[r2SCAN, of the electrons alone, at long wavelengths] V2MoO8 [Pmmn]: refractive index = 2.348, n_max − n_min = 0.612
[r2SCAN+rVV10] Ba2AcAu3Si3 [Amm2]: spin polarization P of the electric current (P < 0 for minority spin) = 0.0 %, rms group velocity of electrons at the Fermi energy = 4.37 10⁵ m/s, minimum plasma energy ħω_p over all directions = 2.36 eV, resistivity–mean free path product = 24.3 10⁻¹⁶ Ω m², product of bulk resistivity and mean free path along the most favourable axis = 16.9 10⁻¹⁶ Ω m², resistivity scaling figure of merit ρ_0 × λ (worst axis) = 33.7 10⁻¹⁶ Ω m²